First-principles data

binary-encounter-Bethe (BEB) theory on G0W0 levels//ωB97X-D3(BJ) predicts that gaseous SeO2Cl2 (name: dichlorodioxoselenium) (remark: not checked against measurements) has an electron-impact total ionization cross section (TICS) at 15 eV of 0.904 Å², an electron-impact total ionization cross section (TICS) at 20 eV of 3.51 Å², an electron-impact total ionization cross section (TICS) at 30 eV of 7.48 Å², an electron-impact total ionization cross section (TICS) at 50 eV of 11.2 Å², an electron-impact total ionization cross section (TICS) at 70 eV of 12.2 Å² and an electron-impact total ionization cross section (TICS) at 100 eV of 12.1 Å².

binary-encounter-Bethe (BEB) theory on G0W0 levels//ωB97X-D3(BJ) predicts that gaseous SiF4(NH3) (name: amminetetrafluorosilicon) (remark: not checked against measurements) has an electron-impact total ionization cross section (TICS) at 15 eV of 0.0945 Å², an electron-impact total ionization cross section (TICS) at 20 eV of 1.34 Å², an electron-impact total ionization cross section (TICS) at 30 eV of 4.45 Å², an electron-impact total ionization cross section (TICS) at 50 eV of 7.83 Å², an electron-impact total ionization cross section (TICS) at 70 eV of 9.22 Å² and an electron-impact total ionization cross section (TICS) at 100 eV of 9.80 Å².

binary-encounter-Bethe (BEB) theory on G0W0 levels//ωB97X-D3(BJ) gives gaseous SnF4(NCMe) (name: (acetonitrile)tetrafluorotin) (remark: not checked against measurements) an electron-impact total ionization cross section (TICS) at 15 eV of 0.190 Å², an electron-impact total ionization cross section (TICS) at 20 eV of 2.49 Å², an electron-impact total ionization cross section (TICS) at 30 eV of 6.88 Å², an electron-impact total ionization cross section (TICS) at 50 eV of 11.4 Å², an electron-impact total ionization cross section (TICS) at 70 eV of 13.1 Å² and an electron-impact total ionization cross section (TICS) at 100 eV of 13.6 Å².